First-principles data

crystal	system	functional	remark	stable charge state at the VBM of amorphous InGaZnO4 [e]	charge state of lowest formation energy at the conduction band minimum of amorphous InGaZnO4 [e]
N_O close to the interface of the a-SiO2/a-InGaZnO4 heterostructure, model no. 2	depth in a-InGaZnO4 = 3.5 Å, relative to interface 1	DFT-r2SCAN	one site in one model; shallow levels aren't counted	1	-1